Simulation summary

gas-phase dissociation OsMe3⁻ → OsMe2 + CH3⁻ by ωB97M-V//ωB97X-D3(BJ) (remark: not checked against measurements) => E_diss at 0 K 3.26 eV
SnI3⁻(g) → SnI2(g) + I⁻(g) by ωB97M-V//ωB97X-D3(BJ) (remark: not checked against measurements) => E_diss at 0 K 1.95 eV
gas-phase dissociation GeH2Me⁻ → GeH2⁻ + CH3 by ωB97M-V//ωB97X-D3(BJ) (remark: not checked against measurements) => E_diss at 0 K 2.49 eV
removal of a neutral CO fragment from Rh(CO)2⁺ in vacuum to leave Rh(CO)⁺ by ωB97M-V//ωB97X-D3(BJ) (remark: not checked against measurements; unsure, as CCSD(T) disagrees; a ground state's spin is unsure) => E_diss at 0 K 1.26 eV
gas-phase dissociation TeH(NMe2)⁻ (in loosely held pieces) → TeH⁻ + NMe2 by ωB97M-V//ωB97X-D3(BJ) (remark: not checked against measurements) => E_diss at 0 K 0.31 eV
the gas-phase dissociation Ag(PH3)⁺ → Ag⁺ + PH3 by ωB97M-V//ωB97X-D3(BJ) (remark: not checked against measurements) => E_diss at 0 K 1.77 eV
gas-phase dissociation MoCp(CO)3⁻ → Mo(CO)3⁻ + Cp by ωB97M-V//ωB97X-D3(BJ) (remark: not checked against measurements; may be wrong, to judge by measurements) => E_diss at 0 K 5.29 eV
gas-phase dissociation GeEtCl3⁺ → GeEtCl2 + Cl⁺ by ωB97M-V//ωB97X-D3(BJ) (remark: not checked against measurements) => E_diss at 0 K 6.86 eV
the gas-phase dissociation PCl3⁻ → PCl2 + Cl⁻ by ωB97M-V//ωB97X-D3(BJ) (remark: not checked against measurements) => E_diss at 0 K 0.98 eV
gas-phase fragmentation of CH2F2⁺ to H⁺ and neutral CHF2 by ωB97M-V//ωB97X-D3(BJ) (remark: not checked against measurements) => E_diss at 0 K 5.35 eV
the gas-phase dissociation AlMe2(NiPr2)⁺ → AlMe(NiPr2)⁺ + CH3 by ωB97M-V//ωB97X-D3(BJ) (remark: not checked against measurements) => E_diss at 0 K 1.80 eV
AlH2(NCO)⁻(g) → AlH(NCO)(g) + H⁻(g) by ωB97M-V//ωB97X-D3(BJ) (remark: not checked against measurements) => E_diss at 0 K 3.47 eV
gas-phase dissociation Nb(NtBu)Br3⁻ → NbBr3⁻ + NtBu by ωB97M-V//ωB97X-D3(BJ) (remark: not checked against measurements; the double hybrid and the other functionals disagree) => E_diss at 0 K 5.10 eV
gas-phase dissociation Nb(NtBu)Br⁺ → Nb(NtBu)⁺ + Br by ωB97M-V//ωB97X-D3(BJ) (remark: not checked against measurements) => E_diss at 0 K 3.57 eV
the gas-phase dissociation Mo(allyl)2⁻ → Mo(allyl)⁻ + allyl by ωB97M-V//ωB97X-D3(BJ) (remark: not checked against measurements; a ground state's spin is unsure) => E_diss at 0 K 3.43 eV
removal of one neutral oxygen atom from gaseous CrO2F⁻ to leave CrOF⁻ by ωB97M-V//ωB97X-D3(BJ) (remark: not checked against measurements; unsure, as CCSD(T) disagrees; the double hybrid and the other functionals disagree) => E_diss at 0 K 5.94 eV